Simulation summary

The band of the symmetric Si-C stretch of CH3 bonded to Si (one mode per cell) at the reacting site after the step O-H* + SiMe3(NMe2) → O-SiMe3* + HNMe2 on α-cristobalite SiO2(101) with 4.9 single silanols per nm² (1.6 nm² cell) was studied in r2SCAN+rVV10 (remark: the product may have lower forms; less sure, as it couples to atoms that were held), where its weight of the assigned motion in the band equals 74 %.